Simulation summary

When β-krypton difluoride in P4$_{2}$/mnm, #136 is calculated with the Bethe-Salpeter equation for an X-ray absorption spectrum (on r2SCAN's bands), the BSE absorption cross-section at the first F K-edge peak is 3.33 Mb.
When L-Mg$_{2}$NF is calculated with the Bethe-Salpeter equation for an X-ray absorption spectrum (on r2SCAN's bands), the BSE absorption cross-section at the first F K-edge peak is 1.50 Mb.